Simulation summary

1. hydroxylated alpha-Al2O3 (0001) carrying 15.3 × 10¹⁴ bridging OH/cm², band of the antisymmetric C-H stretch of CH2 bonded to two C (mixed with the antisymmetric C-H stretch of CH2 bonded to C and Si; antisymmetric C-H stretch of CH3 bonded to C; one mode per cell) at the reacting site after the step O-H* + Si(nPr)Cl3 → O-Si(nPr)Cl2* + HCl, 1.4 nm² surface cell: rev-vdW-DF2 (remark: the product may have lower forms) avg. bond length (stretching bonds) 1.102 Å
2. aqueous-phase reaction of OH⁻ with SiH2(SiH3)-SiH3 (Si cluster model) that breaks the Si-Si bond, 2 additional explicit H₂O, etchant at 1 mol L⁻¹, associative reaction path: ωB97M-V/C-PCM//B3LYP-D4 (remark: this method missed its lab check) Gibbs free energy change from the separated reactants to the product complex at 25 °C -79.7 kJ/mol
3. C2H2* splitting into 2 CH* on Si-terminated Mo3Si(110) precovered with 11.8 N per nm², supercell area of 1.35 nm²: RPBE//rev-vdW-DF2 (remark: not checked against measurements; the surface itself rearranges; the layer rearranges into a higher form than its reference, and a lower one may exist; the layer has a lower arrangement that the search missed; may include a further rebuilding of the surface) reaction energy E_rxn, non-interacting separate adsorbates -0.91 eV
4. hexagonal aluminum nitride in No. 186, substitutional Be on the Al site at a pure-edge threading dislocation (b = a), Burgers vector 1/3⟨11-20⟩, line along [0001], glide plane (1-100), core structure: 4 ring, one defect per 10.0 Å of line: DFT (r2SCAN) nearest-neighbour distance of Be in the bulk, charge state -1 1.82 Å, Löwdin atomic charge on Be in the bulk (q = -1) 1.57 e
5. HZO in No. 7, hafnium-site titanium complexed with hafnium-site gallium, polar orthorhombic phase, Hf and Zr in alternate (001) planes, charge 0, spin 1/2, about C1 symmetry, nucleus: O with 1 Ti at 1.85 Å and 1 Zr at 2.18 Å, with the most spin: PBEsol on HSE06 geometries (remark: a lower, rearranged state exists) ¹⁷O isotropic hyperfine coupling constant -29.2 MHz, anisotropic ¹⁷O hyperfine coupling constant b (A∥ = a + 2b) -67.5 MHz, C_Q(¹⁷O) -6.52 MHz, local spin population from Voronoi analysis 0.444 electrons
6. freestanding MgO thin film with (100) surfaces and 8 cation layers derived from the Fm-3m rocksalt structure, 2×2 supercell, 4 HF adsorbed on each surface per 35 Å² cell: PBEsol on r2SCAN+rVV10 geometries (remark: not checked against measurements) surface energy γ (mean of both faces, relative to the crystal and free HF at 0 K) -1.74 J/m^2, excess energy over bulk rock salt (Fm-3m) and free HF at 0 K -238.0 meV per cation, E_ads per HF on the clean slab (negative if exothermic) -1.500 eV
7. the reaction Ir(CH2CHCH2)(CO)3* → Ir(CO)3* + CH2CHCH2* on Ir(211) precovered with 7.7 NH per nm², 1.82 nm² cell: harmonic transition-state theory on rev-vdW-DF2 (remark: this method missed its lab check on clean surfaces' barriers; the barrier may be far too high, as the path may not begin at the reactant's lowest pose; may be too fast, as any rise to the separated fragments isn't counted) log10 of the reactive uptake coefficient at 300 °C, excluding site blocking by the layer 0.0
8. β-Ga2O3 in C2/m, Ir on Ga's site, charge +1, spin 1/2, on the Ga site with 6 O at a mean 2.00 Å, about Cs symmetry, nucleus: O with 3 Ga at 1.91 to 2.14 Å and 1 Ir at 1.99 Å, 1.99 Å from the atom with the most spin: hybrid DFT (HSE06) smallest-magnitude principal value of the ¹⁷O hyperfine tensor 3.27 MHz, ¹⁷O principal hyperfine coupling constant (middle by magnitude) 6.36 MHz, largest-magnitude principal value of the ¹⁷O hyperfine tensor -12.8 MHz, core contribution to the ¹⁷O Fermi contact term 2.64 MHz
9. hydroxyl-covered monoclinic ZrO2(-111) with a bridging OH density of 4.5 × 10¹⁴ cm⁻², surface Zr atom (bonded to 6 O, and to O of the adsorbate; 1.3 Å below the adsorbate-free surface's top heavy atom) beside intact adsorbed MeSO3H, θ = 0.75 nm⁻²: r2SCAN ΔSCF on r2SCAN+rVV10 geometries (remark: its lab check passed, but had no case like this; its calibration, in a metal, may not carry over; at best metastable, as a reacted form is lower; a bond of the surface opens; less sure for a transition metal in a compound) Zr 3d5/2 binding energy (referenced to the vacuum level of the adsorbate-free surface, calibrated to one measured line) 186.49 eV
10. θ-TaN(0001) with a full layer of NH in the next N sites and adsorbed SiH2I2, intact molecule, surface coverage 1.12 nm^-2: vdW-DF2 (remark: not checked against measurements; an idealized termination; at best metastable, as a reacted form is lower in r2SCAN+rVV10) energy of adsorption, negative when adsorption is favorable -0.46 eV
11. 2×1-reconstructed Si(001) surface with its top layer of Ge, otherwise clean, reaction SbH* → Sb* + H* (decomposition of an adsorbed fragment; the group's H moves to a surface Ge atom that is bonded to its site) bridging neighbouring atoms of two dimers in one row (Ge and Ge), cell area 2.36 nm²: transition-state theory on r2SCAN+rVV10 (remark: this method missed its lab check on barriers; a state with two lone dangling bonds may have a lower, spin-polarized form) base-10 logarithm of the rate constant in s⁻¹ for crossing the activation barrier at 400 °C 8.0, base-10 logarithm of the rate constant in s⁻¹ for crossing the activation barrier at 600 °C 9.1, base-10 logarithm of the rate constant in s⁻¹ for crossing the activation barrier at 800 °C 9.8, base-10 logarithm of the rate constant in s⁻¹ for crossing the activation barrier at 1000 °C 10.3
12. bare GaN (10-10) substrate, surface Ga atom (bonded to 3 N, and to Cl of the adsorbate; level with the adsorbate-free surface's top heavy atom; one of 2 alike) beside intact adsorbed AlCl3, θ = 1.01 nm⁻²: r2SCAN on r2SCAN+rVV10 geometries (remark: at best metastable, as a reacted form is lower) ground-state QTAIM charge of Ga 1.59 e, Bader charge of Ga with the core hole (hole charge included) 1.89 e
13. oxidative addition CuI(g) + CH3OH(g) → CuH(CH3O)I(g): transition-state theory with Eckart tunneling on PW6B95-D3(BJ)//ωB97X-D3(BJ) (remark: the same calculation in ωB97M-V missed its lab check on rates; needs a change of spin, so may be far slower; may be far slower at low pressure; a path in another spin may be far faster) log10 of the high-pressure-limit rate constant (cm³ molecule⁻¹ s⁻¹) for the triplet pathway at 100 °C -50.2, log10 of the high-pressure-limit rate constant (cm³ molecule⁻¹ s⁻¹) for the triplet pathway at 200 °C -42.3, log10 of the high-pressure-limit rate constant (cm³ molecule⁻¹ s⁻¹) for the triplet pathway at 300 °C -37.1, log10 of the high-pressure-limit rate constant (cm³ molecule⁻¹ s⁻¹) for the triplet pathway at 400 °C -33.3
14. hydroxylated anatase TiO2(001), with 4.7 terminal OH per nm², Br atom (in Br2Ti; bonded to Ti; accepting an H bond from O; one of 2 alike) of the adsorbed product of the step O-H* + O-TiBr3* → (O)2TiBr2* + HBr (earlier: TiBr4 binds at O-H and loses Br as HBr), coverage 0.78 per nm²: r2SCAN ΔSCF on r2SCAN+rVV10 geometries (remark: its lab check passed, but had no case like this; the real surface's full reconstruction is left out; the product may have lower forms) Br 3d5/2 binding energy (referenced to the vacuum level of the adsorbate-free surface, calibrated to one measured line) 74.68 eV
15. gallium dangling bond back-bonded to three nitrogen atoms near the interface of SiO2 on polar Al0.25Ga0.75N faces, 0.6 Å into the Al0.25Ga0.75N from interface 1, the metal face, (0001), of Al0.25Ga0.75N against SiO2, total charge 0, reaction: among the atoms of Ga-H + NH3, a step that breaks Ga-H, Ga-O and N-H and forms Al-N, Al-H, Ga-O and H-H: hybrid DFT (HSE06) (remark: one path at one site in one model; the H2 is bound to the site; not checked against measurements) reaction energy, ΔE 1.20 eV
16. beta-silicon nitride, silicon-site technetium, charge -2, spin 1/2, about C1 symmetry, nucleus: Si with 4 N at 1.65 to 1.77 Å, 3.06 Å from the atom with the most spin: DD-PBE0 on HSE06 geometries local spin population from Voronoi analysis 0.015 electrons